{"compound": "unsupported 6-cation-layer Hf0.5Zr0.5O2 (-111) slab cleaved from the monoclinic P21/c phase", "system": "Hf and Zr in alternate planes, 2×1 cell, bare, doped with 1 Si for Hf per 88 Å² cell, dopants in the middle layers", "method": "r2SCAN on r2SCAN+rVV10 geometries", "remark": "not checked against measurements", "reaction energy for Si doping from alpha-cristobalite, expelling monoclinic-phase HfO2 [eV per Si]": 2.240, "magnitude of the doping-induced change in the vacuum-level step [eV]": 0.19}
{"compound": "hydroxylated bixbyite Y2O3(111), with 3.1 bridging OH per nm²", "system": "band of the antisymmetric Mo-O stretch of O bonded to Mo and Y (2 modes per cell) at the reacting site after the step O-H* + MoO2Cl2 → O-MoO2Cl* + HCl, 1.9 nm² cell", "method": "r2SCAN+rVV10", "remark": "such values missed their lab check in r2SCAN+rVV10; the product may have lower forms", "intensity-weighted mean harmonic frequency [cm⁻¹]": 910, "harmonic frequency of the deuterated isotopologue (D replacing H) [cm⁻¹]": 910}
{"compound": "As vacancy close to the interface between Al2O3 and the As-terminated In0.5Ga0.5As(001) surface", "system": "1.1 Å into the In0.5Ga0.5As from interface 1, the upper As-terminated (001) face of In0.5Ga0.5As against Al2O3, at a site bonded to 1 Al + 1 Ga + 1 In", "method": "HSE06", "remark": "one site in one model; one charge is only metastable; a charge may be bound only by the small cell; this method missed its lab check", "position of the vertical -1 → 0 level above the top of the valence band of In0.5Ga0.5As [eV]": 0.98, "lattice relaxation energy following the vertical -1 → 0 transition [eV]": 0.08, "configuration-coordinate difference ΔQ between the 0 and -1 charge states [amu^½ Å]": 3.5}
{"compound": "(-111)-oriented monoclinic HfO2 after surface hydroxylation (2.3 × 10¹⁴ terminal and 2.3 × 10¹⁴ bridging OH groups/cm²)", "system": "surface Hf atom (bonded to 6 O, and to O of the adsorbate; 1.6 Å below the adsorbate-free surface's top heavy atom) beside intact adsorbed RuCpEt(CO)2, coverage 0.76 per nm²", "method": "r2SCAN ΔSCF on r2SCAN+rVV10 geometries", "remark": "its lab check passed, but had no case like this; its calibration, in a metal, may not carry over; less sure for a transition metal in a compound", "Hf 4f7/2 binding energy (referenced to the vacuum level of the adsorbate-free surface, calibrated to one measured line) [eV]": 21.62}
{"compound": "2H-molybdenum(IV) sulfide", "space_group": "P63/mmc", "system": "Ca_Mo", "method": "DD-RSH-CAM", "remark": "the carriers may be the host's own", "charge-state transition level (-/2-) under the CBM [eV]": 0.60}
{"compound": "unmodified platinum (111)", "system": "ordered monolayer of the phosphonic acid C12H27O3P (R-PO(OH)2 → RPO3H* + ½ H2, R = dodecyl)", "method": "optB88-vdW on rev-vdW-DF2 geometries", "remark": "this kind of calculation missed its lab check; at one density or more, includes a rearrangement of the surface", "molecular areal density of lowest energy per molecule (candidates 3.75, 4.28 and 5) [molecules/nm²]": 3.75}
{"compound": "aqueous cleavage of the Si-N bond of the silicon oxynitride cluster model Si(OSiH3)2(NH2)-NHSiH3 by F⁻ with NH4⁺", "system": "3 further explicit waters, etchant at 1 mol/L, its parts already together, associative path", "method": "LC-ωPBE-D3(BJ)/SMD//B3LYP-D4", "remark": "this method missed its lab check", "Gibbs free energy of the product complex relative to the separated reactants at 25 °C [kJ/mol]": -21.5}
{"compound": "amorphous indium gallium oxide with an atomic In:Ga ratio of 2:1", "system": "In atom (bonded to 5 O; 2.95 Å from the defect) at an O vacancy (charge 0; the missing O was bonded to 1 In and 2 Ga; nearest metals Ga at 1.7 Å, Ga at 2.0 Å, In at 2.4 Å, In at 2.9 Å and Ga at 3.7 Å)", "method": "r²SCAN", "remark": "not checked against measurements; a learned potential made the glass; it may ionize in a larger cell; with the core hole its sign may differ", "In 1s binding energy shift without final-state effects, relative to the In average in the defect-free film [eV]": 0.56, "In 1s binding energy shift in the initial-state approximation, relative to the same atom without the defect [eV]": 0.11}
{"compound": "single Rh adatom on clean Ge(100)-p(2×2) with buckled dimers", "system": "including any reaction with the surface", "method": "rev-vdW-DF2", "remark": "the same calculation in r2SCAN+rVV10 missed its lab check; an atom lies within the surface; it reacts with the surface, and a lower structure may well be missing", "energy required to remove the adatom from the surface to vacuum as a free atom [eV]": 6.53}
{"compound": "Ru (ruthenium metal)", "space_group": "P63/mmc", "system": "in tension along [2-1-13], other stresses relaxed", "method": "GGA-PBEsol", "remark": "past the first instability in r2SCAN", "σ_true at 15% tensile strain [GPa]": 27.0}
{"compound": "(2×1) Si(001) with H termination everywhere else", "system": "band of the Ge-B stretch of BH2 bonded to Ge and Si (mixed with the wag of BH2 bonded to Ge and Si; bend of SiH bonded to B and two Si; the higher in wavenumber of 2 such; one mode per cell) at the reacting site after the step BH3(g) → BH2* + H* (at the two atoms of one dimer (bare Si and bare Ge)), 2.4 nm² cell", "method": "rev-vdW-DF2", "remark": "other bonds also changed, which the equation doesn't show; the product may have lower forms", "mean length of the bonds involved in the stretch [angstrom]": 2.004}
{"compound": "Si2N2O", "space_group": "Cmc21", "system": "C on N's site, net spin 0 μB at charge +1 and 1 μB at charge 0", "method": "DD-r2SCAN", "charge-state transition level (+/0) referenced to the VBM [eV]": 0.70, "charge-state transition level (+/0) under the CBM [eV]": 7.34}
{"compound": "the reaction Rh(EtCp)(cod)* → Rh(cod)* + (EtCp)* on Rh(211) precovered with 7.3 CO per nm²", "system": "1.78 nm² cell, cod: 1,5-cyclooctadiene", "method": "harmonic transition-state theory on r2SCAN+rVV10//rev-vdW-DF2", "remark": "the same calculation in rev-vdW-DF2 missed its lab check on clean surfaces' barriers; the slab's lower magnetic state isn't used; may be too fast, as any rise to the separated fragments isn't counted", "log10(kf/s⁻¹) at 200 °C": 5.3, "log10(kf/s⁻¹) at 300 °C": 6.7, "log10(kf/s⁻¹) at 400 °C": 7.6, "log10 of the unblocked reaction probability per gas-surface encounter at 300 °C (no blocking by the layer)": 0.0}
{"compound": "Ti diffusion along the coincident-site Cu(111)/TaN(0001) heterointerface (Ta-terminated, WC-type TaN)", "system": "matched at 4:3 surface cells, rotated by 30°, TaN strained by -0.6% and -0.6%", "method": "RPBE", "remark": "the same calculation in r2SCAN missed its lab check; an idealized interface", "relative stability of substitutional Ti (energy above the lowest-energy Ti state there) [eV]": 0.00, "energy of the Ti–vacancy pair on the Cu lattice sites above the Ti ground-state configuration there [eV]": 0.50}
{"compound": "bare beta-Mo2N(001)", "system": "etch step *NH + HBr(g) → Br (on 3 Mo) + *NH-H (HBr splitting its H-Br bond; once the site has reacted with 1 HBr), 1.44 nm² cell", "method": "transition-state theory on rev-vdW-DF2//r2SCAN+rVV10", "remark": "not checked against measurements; a barrierless path may exist; a higher saddle may lie on the way; a lower path may exist; its electronic state is in doubt; r2SCAN+rVV10's magnetism here may be an artefact; the saddle covers only a later part of the step; the surface is metastable, as it has a lower form", "log₁₀ k at 25 °C (k in s⁻¹, from the initial state)": -11.9, "log₁₀ k at 250 °C (k in s⁻¹, from the initial state)": -1.2, "log₁₀ k at 600 °C (k in s⁻¹, from the initial state)": 4.5}
{"compound": "CH3OH* → CH2OH* + H* on Ir(211) precovered with 9.1 CO/nm²", "system": "1.09 nm² cell", "method": "rev-vdW-DF2", "remark": "not checked against measurements; the layer rearranges into a higher form than its reference, and a lower one may exist", "ΔrE for separately adsorbed species [eV]": 0.29}